compound, symmetry, case, functional, remark, result, experiment
Al2PAs, Pmn21, -, GFN1-xTB (tight binding), -, atomic volume 21.5 Å³ per atom, -
ordered In0.6Ga0.4Sb, "Cm, monoclinic", -1.2% strain applied along the [100] axis, DFT-PBEsol, -, theoretical bandgap 0.00 eV, -
ordered Sn0.1Si0.9, "I-4m2, tetragonal", -0.5% strain applied along the [001] axis, PET-MAD-S 1.6 (machine-learned potential), -, atomic volume 21.4 Å³ per atom, -
B1 TiC, -, -, DFT (r2SCAN), doubtful: it includes the strain energy of another functional's geometry, ΔE_f -1.04 eV/atom, "formation enthalpy = -185 kJ/mol, or -0.959 eV/atom (NaCl type, 298 K)"
2H-WSe2, -, biaxially strained by -2.25% in the (0001) plane, rev-vdW-DF2, -, theoretical bandgap 1.02 eV, "unstrained WSe2 (2H, P63/mmc): band gap = 1.2 eV (bulk, indirect)"
Ga3P2Sb, "P2/m, monoclinic", in the Ga3As2Sb lattice, DFT (LDA), -, density of electronic states g(E) within roughly 0.4 eV on either side of the Fermi level 0.509 states/eV per atom, -
TiCuKN2, "P-4m2, tetragonal", biaxially strained by +1% in the (001) plane, DFT-PBEsol, -, strain perpendicular to the (001) plane -0.413 %, -
ordered GaTe0.5Se0.5, "P-6m2, hexagonal", -3% strain applied along the [1-100] axis, revPBE+D3(BJ), -, "harmonic mean of the directional hole effective masses 0.126 m₀; strain energy per atom 5.943 meV per atom; uniaxial stress (+ tensile, − compressive) -2.308 GPa", -
layered perovskite Sr2RuO4, I4/mmm, +1% uniaxial strain along [100], DFT-PBE, -, magnetic moment 0.06 Bohr magnetons per atom, -
h-FeYO3, "P63/mmc, hexagonal", alternating spin-up and spin-down (0001) planes, DFT (r2SCAN), -, max. atomic spin moment m_s 4.120 μ_B; energy difference E − E(FM start) -4.81 meV per Fe atom, -
Ir2Sn, P63/mmc, at 10 GPa, DFT-PBEsol, -, atomic volume 15.5 Å³ per atom, -
WHfLi2O6, "P4/m, tetragonal", -, hybrid DFT (HSE06), -, theoretical min. direct gap 3.694 eV, -
NiFe3Sb12, "R-3, rhombohedral", -, DFT-PBE, -, magnetic moment 0.12 Bohr magnetons per atom, -
ordered PtS1.4Se0.6, "P3m1, trigonal", -0.8% strain applied along the [1-100] axis, rev-vdW-DF2, -, "strain energy per atom 0.529 meV per atom; uniaxial stress (+ tensile, − compressive) -1.137 GPa", -
InTe, -, sheet, DFT-PBE, -, E_vac − E_CBM 4.09 eV, -
SrCsCl3, "Cm, monoclinic", -1.5% strain applied along the [100] axis, PBE0@PBE, -, theoretical bandgap 7.19 eV, -